{"formula": "PdRaAs", "sg": "P63/mmc", "xc": "r2SCAN", "ρ(300 K) [μΩ·cm]": 35.2}
{"formula": "OsNb3", "sg": "P4/mmm", "xc": "r2SCAN", "ρ(300 K) [μΩ·cm]": 6.8}